DFT results

RhCoTa in C2/m, ε_biax = -1% in the (001) plane by r²SCAN => lattice constant a 8.137 Å, unit-cell parameter b 3.825 Å, cell length c 5.378 Å, density 13.95 g/cm³, average nearest-neighbor distance 2.555 Å, distance from rhodium to the closest atom in its first coordination shell 2.622 Å
MoZrP in P6̄2m by PBEsol => lattice constant a 6.884 Å, cell length c 3.418 Å, density 7.747 g/cm³, average nearest-neighbor distance 2.565 Å
Sn₅GeSi₃C₃ in Cm, ε_biax = -1% in the (010) plane by r²SCAN => lattice constant a 6.605 Å, unit-cell parameter b 11.62 Å, cell length c 6.703 Å, density 5.374 g/cm³, average nearest-neighbor distance 2.217 Å, distance from silicon to the closest atom in its first coordination shell 2.315 Å
In3PSb2 in Imm2 by r²SCAN => lattice constant a 4.488 Å, unit-cell parameter b 13.45 Å, cell length c 6.314 Å, density 5.395 g/cm³, average nearest-neighbor distance 2.657 Å
BeMg₂S₃ in Cc by HSE06 => lattice constant a 6.570 Å, unit-cell parameter b 11.55 Å, cell length c 6.497 Å, density 2.180 g/cm³, average nearest-neighbor distance 2.228 Å, interaxial angle β in the conventional cell 108.0 degrees
Cs₃ClBr₂ in Immm by HSE06 => lattice constant a 5.118 Å, unit-cell parameter b 7.262 Å, cell length c 15.38 Å, density 3.451 g/cm³, average nearest-neighbor distance 3.589 Å, Cs–neighbour distance averaged over the 6 closest atoms 3.626 Å
MoCoF₆ in R3̄ by PBEsol (remark: not the ground state; doubtful) => lattice constant a 5.283 Å, cell length c 13.70 Å
ScPtPd2 in P4/mmm, at 10 GPa by r²SCAN => lattice constant a 3.920 Å, cell length c 3.889 Å, density 12.58 g/cm³, average nearest-neighbor distance 2.761 Å
YLaCN₂O₂ in P3m1 by r²SCAN => lattice constant a 3.859 Å, cell length c 8.302 Å, density 4.651 g/cm³, average nearest-neighbor distance 1.832 Å
GePbCSn in Cc, 5 GPa by r²SCAN => lattice constant a 7.971 Å, unit-cell parameter b 7.971 Å, cell length c 6.797 Å, density 7.876 g/cm³, average nearest-neighbor distance 2.312 Å, mean distance between the lead site and the 2 closest atoms 2.304 Å
Ge3C in Imm2 by r²SCAN => lattice constant a 3.637 Å, unit-cell parameter b 11.97 Å, cell length c 6.333 Å, density 5.540 g/cm³, average nearest-neighbor distance 2.060 Å
Lu2BiAsO8 in C2, -2.4% biaxial strain in the (001) plane by r²SCAN => lattice constant a 7.029 Å, unit-cell parameter b 10.77 Å, cell length c 5.025 Å, density 8.983 g/cm³, average nearest-neighbor distance 1.914 Å, maximum distance from As to its first-shell neighbors 1.729 Å